DFT results

With r2SCAN+rVV10, we obtain for a free-standing (011) film of 8 cation layers cut from polar orthorhombic (Pca21) HfO2 (polar axis c, with 3 NH3 taken up on each face per 37 Å² cell) (remark: not checked against measurements) an average Bader charge of 3-fold coordinated O on the positive polar surface of -1.31 e, an avg. OH–cation bond length (OH bound to 1 cation, positive polar face) of 2.04 Å and an average Bader charge qB of OH attached to 1 cation on the positively polarised face of -0.71 e.